Simulation summary

- monolayer GaS supported by a polar CuInP2S6 monolayer, √3×√3 on 1×1 cells, rotated by 30°, the polar layer strained to fit, the polar layer's dipole towards GaS, which lies on its side with the Cu: optB86b-vdW (remark: not checked against measurements) valence band edge referenced to the upper vacuum level -6.043 eV, energy of the conduction band bottom with the top-side vacuum level set to zero -4.509 eV
- 5-layer stack of MoS2 in AbA BcB CaC BcB CaC stacking, sites lettered from the bottom, anions in capitals: rev-vdW-DF2 (remark: not checked against measurements) valence band edge referenced to the upper vacuum level -5.559 eV, energy of the conduction band bottom with the top-side vacuum level set to zero -4.618 eV
- 3R-stacked bilayer WS2 (AbA BcB), at +2% biaxial strain, sites lettered from the bottom, anions in capitals: rev-vdW-DF2 (remark: not checked against measurements) valence band edge referenced to the upper vacuum level -5.461 eV, energy of the conduction band bottom with the top-side vacuum level set to zero -4.472 eV
- antiparallel bilayer of WSi2N4 in AbBcBbA BaAcAaB stacking, sites lettered from the bottom, anions in capitals: rev-vdW-DF2 with spin-orbit coupling (remark: not checked against measurements) zone-center VBM energy with the top-side vacuum level set to zero -5.321 eV, layer-resolved VBM weight (layer 1, numbered bottom to top) 50 %, layer-resolved VBM weight (layer 2, numbered bottom to top) 50 %, vacuum-aligned CBM at K (top-side vacuum reference) -3.319 eV, fraction of the CBM state localized on layer 1 from the bottom 50 %, fraction of the CBM state localized on layer 2 from the bottom 50 %
- α-In2Se3-like monolayer Ga2Se3, at +4% biaxial strain, relaxed from a polar start, fourfold metal below and sixfold above: DFT (LDA) (remark: not checked against measurements) valence band edge referenced to the upper vacuum level -6.453 eV, energy of the conduction band bottom with the top-side vacuum level set to zero -5.732 eV
- antiparallel SnS2/GaS heterobilayer with AbbA CbA stacking (SnS2 on top), sites lettered from the bottom, anions in capitals, strained to a common lattice: HSE06 on r2SCAN+rVV10 geometries (remark: not checked against measurements) VBM relative to the vacuum level above (at 0.24 of the way from Γ to K) -6.659 eV, layer-resolved VBM weight (layer 1, numbered bottom to top) 93 %, layer-resolved VBM weight (layer 2, numbered bottom to top) 7 %, conduction band edge at M with respect to the vacuum level above the slab -4.882 eV, fraction of the CBM state localized on layer 1 from the bottom 2 %, fraction of the CBM state localized on layer 2 from the bottom 98 %
- CuInP2S6 single layer adopting the CuInP2S6-type lattice, at +1% biaxial strain, relaxed from a polar start, dipole pointing up: DFT (r2SCAN) (remark: not checked against measurements) valence band edge referenced to the upper vacuum level -6.064 eV, energy of the conduction band bottom with the top-side vacuum level set to zero -4.106 eV
- a bilayer of α-In2Se3 (fourfold side down) on α-In2Se3 (fourfold side up) in AcBbA BcCaB stacking, under a vertical pressure of 8 GPa, sites lettered from the bottom, anions in capitals: HSE06 on r2SCAN+rVV10 geometries (remark: not checked against measurements; a layer's own planes slip at some shifts, so it may keep its form only by symmetry; the stacking is a saddle in r2SCAN+rVV10 once the layers' own planes may shear) VB maximum at 0.35 of the Γ-to-M segment (upper vacuum level set to zero) -7.089 eV, layer-resolved VBM weight (layer 1, numbered bottom to top) 75 %, layer-resolved VBM weight (layer 2, numbered bottom to top) 25 %, conduction band edge at Γ with respect to the vacuum level above the slab -5.759 eV, fraction of the CBM state localized on layer 1 from the bottom 43 %, fraction of the CBM state localized on layer 2 from the bottom 57 %
- single layer of NbOI2-type NbOBr2, at -2% biaxial strain, relaxed from a polar start: HSE06 on r2SCAN+rVV10 geometries (remark: not checked against measurements; it has no polar well) valence band maximum relative to the vacuum above (at 0.58 of the way from X to S) -6.508 eV, vacuum-aligned CBM at Y (top-side vacuum reference) -4.677 eV
- bilayer of α-In2Se3-type In2S3 (fourfold side down) in AbBcA CbBaC stacking, sites lettered from the bottom, anions in capitals: DFT (LDA) (remark: not checked against measurements; rough, as the gap is nearly or fully closed; a layer's own planes slip at some shifts, so it may keep its form only by symmetry) valence band edge referenced to the upper vacuum level -7.170 eV, energy of the conduction band bottom with the top-side vacuum level set to zero -7.210 eV
- a bilayer of H-WSTe (Te-W-S from the bottom) on MoSe2 in AbA BaB stacking, sites lettered from the bottom, anions in capitals, strained to a common lattice: r2SCAN+rVV10 (remark: not checked against measurements) zone-center VBM energy with the top-side vacuum level set to zero -5.944 eV, layer-resolved VBM weight (layer 1, numbered bottom to top) 2 %, layer-resolved VBM weight (layer 2, numbered bottom to top) 98 %, vacuum-aligned CBM at K (top-side vacuum reference) -5.433 eV, fraction of the CBM state localized on layer 1 from the bottom 100 %, fraction of the CBM state localized on layer 2 from the bottom 0.00 %
- single-layer NbOI2 sheet with the NbOI2-type lattice, relaxed from a polar start: DFT (LDA) (remark: not checked against measurements; it has no polar well) valence band edge referenced to the upper vacuum level -5.396 eV, energy of the conduction band bottom with the top-side vacuum level set to zero -4.793 eV